| Crystal | Space group | Case | Theory | Result | experiment |
|---|---|---|---|---|---|
| HTa$_{16}$ | #115 | spin polarization neglected | r2SCAN | crystal density 16.49 g/cm3; cohesive energy 7.65 eV atom⁻¹; density of states at the Fermi level 1.10 per eV per atom | - |
| As$_{12}$Sb$_4$Si$_8$SrZn$_7$ | #1 | spin polarization neglected | r2SCANh | crystal density 4.79 g/cm3 | - |
| trigonal C$_5$V$_6$ | - | - | PBEsol | crystal density 5.82 g/cm3; energy relative to competing phases -26 meV/atom; density of states at the Fermi level 0.50 per eV per atom | - |
| wurtzite-derived Mg$_2$N$_3$P | - | - | r2SCAN | crystal density 3.12 g/cm3; cohesive energy 4.65 eV atom⁻¹ | - |
| trizinc diantimonide | #137 | - | r2SCAN+rVV10 | crystal density 6.02 g/cm3; energy relative to competing phases 46 meV/atom; cohesive energy 2.13 eV atom⁻¹; density of states at the Fermi level 0.03 per eV per atom | Zn3Sb2 (orthorhombic): density = 6.33 g/cm³ |
| KNb$_4$O$_6$ | #123 | - | r2SCAN | crystal density 5.93 g/cm3; energy relative to competing phases 0 meV/atom; cohesive energy 6.45 eV atom⁻¹; density of states at the Fermi level 0.26 per eV per atom | - |
| CaN$_3$W | #12 | - | r2SCAN | crystal density 6.10 g/cm3; energy relative to competing phases 103 meV/atom; cohesive energy 5.68 eV atom⁻¹ | - |
| CaGeO3 | P21/c | - | r2SCAN | crystal density 3.96 g/cm3; energy relative to competing phases 40 meV/atom; cohesive energy 5.39 eV atom⁻¹ | CaGeO3 (perovskite, Pnma): density = 5.17 g/cm³ |
| TaTe$_3$ | #63 | - | r2SCAN+rVV10 | crystal density 8.71 g/cm3; energy relative to competing phases 15 meV/atom; cohesive energy 4.29 eV atom⁻¹; density of states at the Fermi level 0.43 per eV per atom | - |
| Pr2GeP | Cmcm | - | HSE06 | crystal density 6.10 g/cm3; energy relative to competing phases -5 meV/atom | - |
| Cs$_2$Te$_2$Zn | #72 | - | r2SCAN+rVV10 | crystal density 4.65 g/cm3; energy relative to competing phases -49 meV/atom; cohesive energy 2.73 eV atom⁻¹ | - |
| CuHf$_4$N$_2$ | #194 | - | r2SCAN | crystal density 12.63 g/cm3; energy relative to competing phases 122 meV/atom; cohesive energy 6.67 eV atom⁻¹; density of states at the Fermi level 0.53 per eV per atom | - |
| DyRhZn | Pnma | - | r2SCAN | crystal density 9.93 g/cm3; energy relative to competing phases -24 meV/atom; density of states at the Fermi level 0.44 per eV per atom | - |
| Au$_4$Cs$_{12}$K | #204 | - | r2SCAN | crystal density 3.01 g/cm3; energy relative to competing phases 28 meV/atom; cohesive energy 1.49 eV atom⁻¹; density of states at the Fermi level 0.83 per eV per atom | - |
| In$_4$Rh$_2$Zr$_5$ | #55 | - | r2SCAN | crystal density 8.23 g/cm3; energy relative to competing phases -37 meV/atom; cohesive energy 5.09 eV atom⁻¹; density of states at the Fermi level 0.27 per eV per atom | - |
| Ag$_7$Cr$_8$LiS$_{32}$Zr$_8$ | #42 | - | r2SCAN | crystal density 4.25 g/cm3; energy relative to competing phases 7 meV/atom; cohesive energy 4.61 eV atom⁻¹ | - |